ilmenite-type LiAsO₃ (space group R3̄), +0.8% biaxial strain in the (0001) plane; GW (G0W0@PBE); calculated minimum direct energy gap 6.011 eV